{"formula": "regular Sn-Al bond near the interface of amorphous Al2O3 on SnO(001)", "case": "in the SnO, 0.7 Å away from interface 1", "xc": "HSE06+D3(BJ)", "remark": "one site in one model; shallow levels aren't counted", "stable charge across the gap of SnO [e]": 0.00}
{"formula": "vanadium trialuminide", "sg": "I4/mmm", "case": "aluminum interstitial, TiAl3 prototype, Pearson symbol tI8", "xc": "LAK + defect scattering theory", "remark": "not checked against measurements; only the initial slope, as a whole at.% may add far less; may not be converged with the cell's size; a host atom left its site as it relaxed; may not be converged with the k-points", "residual resistivity in the dilute limit (averaged over directions) [μΩ cm per at.%]": 184}
{"formula": "gas-phase reaction CH3CHCO → CH2CHCO + H", "xc": "RPBE//PBE0-D3(BJ)", "remark": "not checked against measurements", "reaction enthalpy at 298 K [kJ/mol]": 345.0}
{"formula": "a-SiO2 with OH coverage of 4.1 nm⁻²", "case": "C atom (bonded to 3 H and Al; C-Al 1.96 Å; one of 2 alike) of intact adsorbed AlMe3, θ = 0.69 nm⁻²", "xc": "r²SCAN+rVV10", "remark": "one small patch, and a learned potential made the glass; the surface is metastable, as it has a lower form; at best metastable, as a reacted form is lower", "shortest bond length C-H [Å]": 1.09, "longest bond length C-H [Å]": 1.10, "height above the adsorbate-free surface's top heavy atom [Å]": 2.8}